| crystal | space group | system | method | Bader charge of the Cr atom (defect charge +1) [e] | Bader charge of the Cr atom (defect charge 0) [e] | Bader charge of the Cr atom (defect charge -1) [e] | Bader charge of the Cr atom (defect charge -2) [e] |
|---|---|---|---|---|---|---|---|
| ordered In0.5Al0.5P | P-4m2 | Cr incorporated on the In sublattice | DFT-r2SCAN | 1.14 | 1.11 | 1.02 | 0.84 |